Cu(hfac)(cod) adsorbed on Al-terminated θ-CuAl2(001) precovered with 13.7 H per nm², 1.83 nm² cell, cod: 1,5-cyclooctadiene, hfac: hexafluoroacetylacetonate
functional: RPBE//rev-vdW-DF2
remark: the same calculation in rev-vdW-DF2 missed its lab check on clean surfaces; the surface itself rearranges; the layer rearranges into a higher form than its reference, and a lower one may exist; an adsorbed state may be short-lived; it may split as it lands; a bond is so stretched that an adsorbate may be little more than its pieces; may include a further rebuilding of the surface; it binds differently on the clean surface
change in adsorbate binding energy from the clean surface (positive = weakened, negative = strengthened): 0.29 eV